First-principles data

Compound & Space group & System & Theory & Remark & Result \\
\hline
Al4Th2CsSi6 & P-3m1 & - & r2SCAN & - & average volume per atom 23.1 Å^3/atom \\
Cu6BaSi2(001) & Cmcm & - & r2SCAN & - & surface formation energy 1.09 J/m² \\
BaBeO2 & Cmce & (010) surface & r2SCAN & - & surface formation energy 0.49 J/m² \\
Hf2RbN3 & I4/mmm & - & r2SCAN & - & computed lowest direct bandgap 1.74 eV \\
Ni4GaP & Pmc21 & (001) surface, no spin & r2SCAN & - & surface formation energy 1.70 J/m² \\
In4Pt2Zr5 & Pbam & - & r2SCAN & - & average volume per atom 20.9 Å^3/atom \\
Cs2SH2Se(011) & Pm & - & r2SCAN+rVV10 & - & surface formation energy 0.16 J/m² \\
OsCr2Sr2TlO12 & C2/c & - & r2SCAN & the magnetic order is undecided & net magnetic moment μ 0.06 μB/atom \\